Crystal  System  Theory  Remark  Result
HCOOH(ads) → HCO(ads) + OH(ads) on Rh(111)  -  harmonic transition-state theory on RPBE//rev-vdW-DF2  -  log10 kf(200 °C) in s⁻¹ 4.0; log10 kf(300 °C) in s⁻¹ 5.4; log10 kf(400 °C) in s⁻¹ 6.4; base-10 logarithm of the per-site reverse rate constant in s⁻¹ at 300 °C and unit coverages 9.0; log10 γ at 300 °C, γ = reaction probability per gas-surface collision -10.5
reaction Al(acac)(CH3)* → Al(CH3)* + acac* on Mo(321)  acac: acetylacetonate  harmonic transition-state theory on RPBE//rev-vdW-DF2  -  log10 kf(200 °C) in s⁻¹ -1.5; log10 kf(300 °C) in s⁻¹ 1.1; log10 kf(400 °C) in s⁻¹ 2.9; base-10 logarithm of the per-site reverse rate constant in s⁻¹ at 300 °C and unit coverages 0.0
surface reaction CH3C(C)C(C)CH2_ads → CH2C(C)C(C)CH2_ads + H_ads on single-crystal Ru(0001)  -  harmonic transition-state theory on r2SCAN+rVV10//rev-vdW-DF2  the same calculation in rev-vdW-DF2 missed its lab check on barriers  log10 kf(200 °C) in s⁻¹ 5.1; log10 kf(300 °C) in s⁻¹ 6.4; log10 kf(400 °C) in s⁻¹ 7.4; base-10 logarithm of the per-site reverse rate constant in s⁻¹ at 300 °C and unit coverages 4.8
the reaction SiHF* → SiF* + H* on Ir(211)  -  harmonic transition-state theory on optB88-vdW//rev-vdW-DF2  the same calculation in rev-vdW-DF2 missed its lab check on barriers; the saddle is mainly another motion than the bond's breaking  log10 kf(200 °C) in s⁻¹ 11.3; log10 kf(300 °C) in s⁻¹ 11.5; log10 kf(400 °C) in s⁻¹ 11.6; base-10 logarithm of the per-site reverse rate constant in s⁻¹ at 300 °C and unit coverages -0.9